Computed values

- strontium magnesium fluoride (space group Cmc21, #36): DFT-r2SCAN E_f -4.0 eV atom⁻¹
- GdCu5 (space group F-43m, #216): DFT-r2SCAN E_f -0.1 eV atom⁻¹
- ThP2S6 (space group P42/m, #84): DFT-r2SCAN E_f -1.0 eV atom⁻¹
- D022-TiGa3: DFT-r2SCAN E_f -0.4 eV atom⁻¹
- Bi3InO6 (space group Ia-3, #206): DFT-r2SCAN E_f -1.3 eV atom⁻¹
- VMn (space group Pm-3m, #221): DFT-r2SCAN E_f -0.2 eV atom⁻¹
- Ba2PdAg (space group Fm-3m, #225): r2SCAN+rVV10 E_f -0.4 eV atom⁻¹
- CsLa4Sb2 (space group P4/mmm, #123): DFT-PBE E_f -0.6 eV atom⁻¹
- zinc hexafluorostannate (space group R-3, #148): rev-vdW-DF2 E_f -2.5 eV atom⁻¹
- Cs3SbO4 (space group Pmmn, #59): DFT-r2SCAN E_f -1.7 eV atom⁻¹
- ScSeS (space group Immm, #71): DFT-PBE E_f -1.5 eV atom⁻¹
- BaRu4B4 (space group P42/n, #86): DFT-PBE E_f -0.2 eV atom⁻¹
- calcia: PBE0 E_f -3.0 eV atom⁻¹ [experiment: formation enthalpy = -151.9 kcal/mol, or -3.294 eV/atom (rock-salt, 298 K)]
- VGa4 (space group Im-3m, #229): DFT-r2SCAN E_f -0.1 eV atom⁻¹
- PbHgF6 (space group R-3, #148): r2SCAN+rVV10 E_f -1.9 eV atom⁻¹
- ZnBe2S3 (space group Imm2, #44): DFT-r2SCAN E_f -1.1 eV atom⁻¹